rutile RuO2; PBEsol; resistivity times mean free path, ρλ (along c) 10.98 10⁻¹⁶ Ω m²
hcp Lu, at a pressure of 4 GPa; PBEsol; resistivity times mean free path, ρλ (along c) 5.538 10⁻¹⁶ Ω m²